Simulation summary

formula & symmetry & case & functional & remark & result \\
\hline
a free-standing (111) film of 5 cation layers cut from polar orthorhombic (Pca21) ZrO2 & - & polar axis c, with 1 × (OH⁻ added on the positive face and H⁺ added on the negative face) per 46 Å² cell & r2SCAN+rVV10 & not checked against measurements; sensitive to the arrangement of H & vacuum level on the side the polarization points toward minus that on the opposite side 0.38 eV; ionization energy shift with respect to the bare film (referenced to the bulk band edge, average of both faces) -0.78 eV \\
CH3C(O)NC adsorbed on Ru(0001) & - & - & rev-vdW-DF2 & this method missed its lab check & reaction energy of formation from gaseous CH$_{4}$, NH$_{3}$, H$_{2}$O and H$_{2}$ 2.95 eV \\
a-SiO$_{2}$ with a surface OH coverage of 4.1 per nm² & - & reaction O-H* + MoCp2H2 → O-MoH(C5H5)2* + H2 (MoCp2H2 = bis(cyclopentadienyl)dihydridomolybdenum) at a full inhibitor layer of bis(dimethylamino)dimethylsilane (bound by SiMe2(NMe2)2 + H* → SiC4H12N* + C2H7N; 2.1 per nm²), less one molecule per cell,, cell footprint 1.45 nm² & optB88-vdW//r2SCAN+rVV10 & not checked against measurements; a spectator ligand has slipped on or left its metal; includes a rearrangement of the surface; one patch of a glass that a learned potential made; the reference layer relaxed to a lower form; the slab has a lower form & transition-state energy relative to the separated reactants 1.55 eV; activation barrier relative to the adsorbed state 2.57 eV; shift of the transition-state energy by the inhibitor, inhibited less uninhibited surface, each at its best site 1.72 eV \\
O$_{3}$/hydroxylated m-HfO$_{2}$($\bar{1}$11), OH density 2.3 nm⁻² terminal and 2.3 nm⁻² bridging & - & coverage 0.76 × 10¹⁴ cm⁻², molecular state & rev-vdW-DF2//r2SCAN+rVV10 & not checked against measurements & energy of adsorption, negative when adsorption is favorable -0.79 eV \\
amorphous Al2O3 with 7.2 OH per nm² & - & HfCl4 adsorbed on a full inhibitor layer of bis(dimethylamino)dimethylsilane (bound by SiMe2(NMe2)2 + H* → SiC4H12N* + C2H7N; 1.8 per nm²), less one molecule per cell,, 1.11 nm² cell, gas at 10 Pa & transition-state theory on rev-vdW-DF2//r2SCAN+rVV10 & not checked against measurements; one patch of a glass that a learned potential made; the slab has a lower form; with estimated vibrations & log10 of the equilibrium fractional coverage of the molecular (non-dissociated) precursor state at 250 °C, ignoring its reactions 0.0 \\
rhodium aluminide & Pm$\bar{3}$m, no. 221 & self-supporting film (orientation (110), thickness 1.47 nm), 7 ML, T = 300 K, I ∥ [1$\bar{1}$0] & PBEsol + non-self-consistent spin-orbit coupling on rescaled r2SCAN geometries & not checked against measurements & ballistic conductance per unit width G/W 6.32 G₀/nm; ballistic conductance per unit area 0.333 ×10¹⁵ S/m²; ratio of ballistic conductance per cross-sectional area to that of the bulk 0.790; conductivity relative to bulk at the same constant relaxation time 0.740 \\
gaseous Pt(acac)2 & - & acac: acetylacetonate & ωB97M-V//PBE0-D3(BJ) & - & ground-state spin multiplicity 1 \\
germanium & Fd$\bar{3}$m, no. 227 & (111)[1$\bar{1}$0] shear loading, all other σ$_{ij}$ = 0 & r²SCAN & - & min. phonon freq. (21% shear strain, small-supercell q-points, excl. Γ acoustic modes, imaginary if < 0) 1.98 THz \\